Calculations on Hf4 Mg1 N2 S4(001) surface (P2/m) with DFT (r2SCAN) yield a work function Φ of 2.4 eV.